Within DFT-r2SCAN, an In atom (with a share of the trapped electrons; neighbours O at 2.24, 2.25, 2.44 and 2.63 Å; nearest metal Ga at 3.15 Å; 3.74 Å from the defect) at an O vacancy holding one H (charge -1; as H on metal; the missing O was bonded to 2 In and 1 Ga; nearest metals Ga at 1.7 Å, In at 2.6 Å, Ga at 3.2 Å, Zn at 3.3 Å and In at 3.5 Å) in low-density amorphous structure of InGaZnO4 at 4.75 grams per cubic centimetre (remark: not checked against measurements; a learned potential made the glass; it may ionize in a larger cell; metals trap two of the electrons, and in HSE06 such forms are almost never as stable as charge +1; without the cell's charged background, about 0.2 eV higher per unit of positive charge; with the core hole its sign may differ) is found to have an initial-state indium 1s core-electron binding energy minus its mean value in the film without defects of -0.57 eV and a change in the atom's initial-state In 1s binding energy on introducing the defect of -0.60 eV.